DFT-r2SCAN gives the (110) surface of Ca4YIn5 (P4/mmm) (10.7 Å film) a work function of 3.36 eV.
DFT-r2SCAN gives a (110)-oriented Ir$_{4}$RuW$_{5}$ surface (No. 123) (7.8 Å film) a density of states within about 0.2 eV of the Fermi level of 0.922 states/eV per atom.